Calculated properties

rhombohedral Al3Ra2BaSi3H3 (R3) by PET-MAD-S 1.6 (machine-learned potential) => volume 22.6 Å³/atom
orthorhombic PdLa (Pnma), silver incorporated on the palladium sublattice, substitution level 1/16 by DFT-HSE06 => density of states within about 0.4 eV of the Fermi level 0.608 states/eV per atom
orthorhombic Al3Zn3Ta2 (Pmmm), silver incorporated on the zinc sublattice (next to 4 Al, 4 Ta and 4 Zn), substitution level 1/12 by DFT-PBEsol => substitution energy 0.16 eV
half-Heusler BiPdGd, (110) facet, 4.7 Å thin film by PBEsol+SOC => surface energy 1.03 J/m2
HBiSe2O6, atomically thin sheet by DFT-r2SCAN (remark: doubtful) => ionization energy 6.29 eV
orthorhombic Sn2GeSiO8 (Imm2) by DFT-PBEsol => mean electron effective mass 0.24 m_e
hexagonal Rh6BaSi4 (P-6m2), tin incorporated on the silicon sublattice (9-fold site), 25% Sn-doped by DFT (LDA) => density of states within about 0.4 eV of the Fermi level 0.382 states/eV per atom
CaPt2Ga2 (I4/mmm) by DFT-PBEsol => elastic constant C33 169.8 GPa, elastic constant C44 28.86 GPa, Poisson's ratio (Hill average) 0.411, longitudinal speed of sound in a polycrystal 3.690 km/s, transverse speed of sound in a polycrystal 1.435 km/s, elastic Debye temperature 182.5 K